Computed values

HSE06 predicts that BiSc<sub>6</sub>Se<sub>3</sub> (P2<sub>1</sub>/m, #11) has a calculated E<sub>g</sub> of 0.00 eV.

r²SCAN+rVV10 predicts that AgIn<sub>31</sub>Sn<sub>16</sub>S<sub>16</sub> (P2, #3) has a shear modulus G of 17 GPa and a Young's modulus E of 46 GPa.